DFT-r2SCAN predicts that TaAl₂ (Pnma, no. 62) has an area of the smallest interface cell matching the ZnO(0001) substrate to within 2% of 54 Å² and a lattice mismatch strain with the ZnO(0001) substrate at the best simple match of 15.4 %.